Computed values

[r2SCAN] NbNi5 in F-43m, #216: single-crystal elastic constant C11 = 365 GPa, single-crystal elastic constant C12 = 161 GPa, single-crystal elastic constant C44 = 120 GPa
[r2SCAN+rVV10] CsCaTbBr6 in P-31c, #163: enthalpy of formation = -2.18 eV atom⁻¹
[r2SCAN] Sc11Pt4Al9 in Cmmm, #65: mean Bader effective charge QB of Sc = 1.45 e, mean Bader effective charge QB of Pt = -2.54 e, mean Bader effective charge QB of Al = -0.65 e
[r2SCAN+rVV10] LiCl5 in Cm, #8: intralayer electron effective mass = 6.8 m₀, electron DOS mass mde = 2.8 m₀, effective density of states in the conduction band at 300 K = 1.2e+20 cm⁻³, CB1–CB2 separation = 0.93 eV, mh* = 3.4 m₀, hole mass mh along the layers = 2.6 m₀
[r2SCAN+U] MnSn2TeO8 in Cmmm: Mn 3d PDOS per atom integrated over occupied states = 5.1, occupied Mn 3d band centre relative to EF = -3.03 eV, Sn 5s PDOS per atom integrated over occupied states = 0.6, occupied Sn 5s band centre relative to EF = -8.77 eV, Sn 5p PDOS per atom integrated over occupied states = 0.9, occupied Sn 5p band centre relative to EF = -6.23 eV
[r2SCAN] Ba3Pt2Zn3 in Cmcm: mean Bader effective charge QB of Ba = 1.20 e, mean Bader effective charge QB of Pt = -1.43 e, mean Bader effective charge QB of Zn = -0.24 e
[r2SCAN] Y3In11 in Immm, #71: mean Bader effective charge QB of Y = 1.52 e, mean Bader effective charge QB of In = -0.41 e
[r2SCAN] Zr4MoCu3 in P4/mmm, #123: zz component of the Mo electric-field-gradient tensor in its principal axis system = 8.21 ×10²¹ V/m², electric field gradient asymmetry η at the molybdenum nucleus = 0.00, Mo quadrupolar coupling constant CQ (absolute value) = 4.37 MHz, highest ν_NQR(Mo) = 1.31 MHz
[r2SCAN] Zr2NbAu in P4/mmm, #123: single-crystal elastic constant C11 = 169 GPa, single-crystal elastic constant C12 = 136 GPa, single-crystal elastic constant C13 = 108 GPa, single-crystal elastic constant C33 = 161 GPa, single-crystal elastic constant C44 = 59.0 GPa, single-crystal elastic constant C66 = 45.4 GPa
[r2SCAN] BaCa2WN4 in Pmn21, #31: mh* along a = 0.89 m₀, hole effective mass along c = 4.4 m₀, mh* (∥ b) = 9.9 m₀
[HSE06] K3Hg2SbO6 in C2/m, #12: calculated E_gap = 2.74 eV
[r2SCAN] Pd6PtCu5 in P2/m, #10: CIELAB lightness L* = 84, CIELAB red-green coordinate a* = 1, yellowness (b*) = 6, CIELAB chroma C* = 6